DFT results

Within MS1, orthorhombic NiSbAs (space group Pmn2₁) is found to have an electronic DOS in a window of about ±0.2 eV centered on the Fermi energy of 0.403 states/eV per atom.
Within PBEsol, tetragonal TiAg₂Sb (space group P4/mmm) (on the lattice of TiCu2Sb) is found to have an electronic DOS in a window of about ±0.2 eV centered on the Fermi energy of 0.442 states/eV per atom, an average electron speed at the Fermi level of 4.568 10⁵ m/s, an unscreened plasma energy averaged over polarisation directions of 4.291 eV, a free-carrier plasma energy in the ab plane of 4.625 eV, a bare c-axis plasma frequency ωp,c of 3.531 eV and a (ρλ)_avg over directions of 13.36 10⁻¹⁶ Ω m².
monoclinic HfTiS₂Se₂ (space group C2/m) was studied in optB88-vdW, where its electronic DOS in a window of about ±0.2 eV centered on the Fermi energy equals 0.098 states/eV per atom.
NbVFe (space group Imma) was studied in PBEsol, where its electronic DOS in a window of about ±0.2 eV centered on the Fermi energy equals 1.299 states/eV per atom, its shear modulus (VRH average) equals 71.79 GPa, its Hill Young's modulus EH equals 195.3 GPa, its Voigt-Reuss-Hill Poisson ratio ν_VRH equals 0.360, its polycrystalline longitudinal sound velocity equals 6.336 km s⁻¹ and its polycrystalline transverse sound velocity equals 2.959 km s⁻¹.
Within r2SCAN+D3(BJ)+SOC, tetragonal Ta₃Ti₅ (space group P4/mmm) is found to have an electronic DOS in a window of about ±0.2 eV centered on the Fermi energy of 1.874 states/eV per atom.
Within r2SCAN, Sc2ZrAgCu2Al3 (space group Amm2) is found to have an electronic DOS in a window of about ±0.2 eV centered on the Fermi energy of 0.614 states/eV per atom.
Within HISS, tetragonal BaAg₂GaS₄ (space group I4̄2m) is found to have an electronic DOS in a window of about ±0.2 eV centered on the Fermi energy of 0.341 states/eV per atom.
Within r2SCAN, trigonal GaGe₂SbSe₅ (space group P3m1) is found to have an electronic DOS in a window of about ±0.2 eV centered on the Fermi energy of 0.231 states/eV per atom.
Within PBEsol, Mg2TiAl (space group P4/mmm) (on the lattice of Mg2TiSn) is found to have an electronic DOS in a window of about ±0.2 eV centered on the Fermi energy of 0.625 states/eV per atom, an average electron speed at the Fermi level of 3.545 10⁵ m/s, an unscreened plasma energy averaged over polarisation directions of 3.614 eV, a free-carrier plasma energy in the ab plane of 3.796 eV, a bare c-axis plasma frequency ωp,c of 3.219 eV and a (ρλ)_avg over directions of 16.80 10⁻¹⁶ Ω m².
rhombohedral NbMoCN (space group R3m) (on the lattice of NbZrCN) was studied in r2SCAN, where its electronic DOS in a window of about ±0.2 eV centered on the Fermi energy equals 0.433 states/eV per atom and its average electron speed at the Fermi level equals 4.711 10⁵ m/s.
LaRu2SiAs (space group I4mm) (-0.5% biaxial strain in the (001) plane) was studied in HSE06, where its electronic DOS in a window of about ±0.2 eV centered on the Fermi energy equals 0.336 states/eV per atom.
B20 NiSi (space group P213) (-1.2% uniaxial strain along [111]) was studied in LDA, where its electronic DOS in a window of about ±0.2 eV centered on the Fermi energy equals 0.328 states/eV per atom, its strain energy equals 1.081 meV/atom and its σ (uniaxial, tension positive) equals -2.458 GPa.
Within PBEsol, B2 RuAl (space group Pm-3m) is found to have an electronic DOS in a window of about ±0.2 eV centered on the Fermi energy of 0.779 states/eV per atom and an average electron speed at the Fermi level of 5.674 10⁵ m/s.
tetragonal Mg₃Sc₄Al (space group P4/mmm) was studied in optB86b-vdW, where its electronic DOS in a window of about ±0.2 eV centered on the Fermi energy equals 0.988 states/eV per atom.
orthorhombic Mo₂PdSi₃ (space group Amm2) (on the lattice of Mo2GeSi3) was studied in PBEsol, where its electronic DOS in a window of about ±0.2 eV centered on the Fermi energy equals 0.781 states/eV per atom.
MnGa (space group Cmcm) was studied in vdW-DF-cx, where its electronic DOS in a window of about ±0.2 eV centered on the Fermi energy equals 0.554 states/eV per atom, its average electron speed at the Fermi level equals 3.544 10⁵ m/s, its near-EF spin polarization equals -9.16 % and its highest spin moment of any atom equals 2.519 Bohr magnetons.
rhombohedral TaWTiC₃ (space group R3) was studied in PBEsol, where its electronic DOS in a window of about ±0.2 eV centered on the Fermi energy equals 0.886 states/eV per atom, its shear modulus (VRH average) equals 135.9 GPa, its Hill Young's modulus EH equals 354.4 GPa, its elastic stiffness constant C11 equals 497.4 GPa, its elastic stiffness constant C12 equals 195.5 GPa and its elastic stiffness constant C13 equals 151.3 GPa.
tetragonal WMo₂Ni (space group I4/mmm) was studied in PBEsol, where its electronic DOS in a window of about ±0.2 eV centered on the Fermi energy equals 0.897 states/eV per atom, its average electron speed at the Fermi level equals 4.013 10⁵ m/s, its shear modulus (VRH average) equals 57.45 GPa, its Hill Young's modulus EH equals 160.8 GPa, its elastic stiffness constant C11 equals 291.3 GPa and its elastic stiffness constant C12 equals 240.8 GPa.
TaVAsP (space group Imm2) was studied in HISS, where its electronic DOS in a window of about ±0.2 eV centered on the Fermi energy equals 0.143 states/eV per atom.
Within vdW-DF, orthorhombic TaVPt₆ (space group Cmmm) (+0.8% biaxial strain in the (001) plane) is found to have an electronic DOS in a window of about ±0.2 eV centered on the Fermi energy of 0.621 states/eV per atom, a near-EF spin polarization of 26.47 % and a highest spin moment of any atom of 1.175 Bohr magnetons.
Within LDA, rhombohedral GeSbTe₃ (space group R3m) (-2.4% uniaxial strain along [1-100]) is found to have an electronic DOS in a window of about ±0.2 eV centered on the Fermi energy of 0.510 states/eV per atom, a strain energy of 2.073 meV/atom and a σ (uniaxial, tension positive) of -0.840 GPa.
RhAg (space group P-3m1) was studied in vdW-DF3-opt1, where its electronic DOS in a window of about ±0.2 eV centered on the Fermi energy equals 1.125 states/eV per atom and its average electron speed at the Fermi level equals 3.355 10⁵ m/s.
cubic AgAl₇ (space group Fm3̄m) was studied in HSE06, where its electronic DOS in a window of about ±0.2 eV centered on the Fermi energy equals 0.288 states/eV per atom.
cubic ZrAl₇ (space group Fm3̄m) was studied in HSEsol (remark: doubtful), where its electronic DOS in a window of about ±0.2 eV centered on the Fermi energy equals 0.482 states/eV per atom.
Within TPSS, hexagonal SrPdP (space group P6₃/mmc) is found to have an electronic DOS in a window of about ±0.2 eV centered on the Fermi energy of 0.590 states/eV per atom.
tetragonal AuCu₃Hg₄ (space group P4/mmm) was studied in r2SCAN, where its electronic DOS in a window of about ±0.2 eV centered on the Fermi energy equals 0.275 states/eV per atom.
orthorhombic Nb₃Au (space group Cmmm) was studied in v2-sregTM, where its electronic DOS in a window of about ±0.2 eV centered on the Fermi energy equals 0.727 states/eV per atom and its average electron speed at the Fermi level equals 4.444 10⁵ m/s.
Within LDA, HfRhPtAu (space group Pmmm) is found to have an electronic DOS in a window of about ±0.2 eV centered on the Fermi energy of 0.088 states/eV per atom, a shear modulus (VRH average) of 120.5 GPa, a Hill Young's modulus EH of 313.2 GPa, a Voigt-Reuss-Hill Poisson ratio ν_VRH of 0.299, a polycrystalline longitudinal sound velocity of 4.829 km s⁻¹ and a polycrystalline transverse sound velocity of 2.585 km s⁻¹.
hexagonal Lu₄C₂SbAs (space group P6̄m2) was studied in LAK, where its electronic DOS in a window of about ±0.2 eV centered on the Fermi energy equals 0.237 states/eV per atom.
tetragonal LaCuAl₂Ga (space group I4mm) (-3% biaxial strain in the (001) plane) was studied in PBEsol, where its electronic DOS in a window of about ±0.2 eV centered on the Fermi energy equals 0.260 states/eV per atom, its strain energy equals 14.11 meV/atom and its average of the two in-plane principal stresses (tension taken as positive) equals -4.062 GPa.
Within TM, rhombohedral AgCu₅ (space group R32) (on the lattice of RhCu5) is found to have an electronic DOS in a window of about ±0.2 eV centered on the Fermi energy of 0.322 states/eV per atom.
Within PBEsol, cubic TiTaNbIr (space group F4̄3m) (-1.5% biaxial strain in the (001) plane) is found to have an electronic DOS in a window of about ±0.2 eV centered on the Fermi energy of 0.706 states/eV per atom, an average electron speed at the Fermi level of 3.764 10⁵ m/s, a strain energy of 8.707 meV/atom and an average of the two in-plane principal stresses (tension taken as positive) of -6.102 GPa.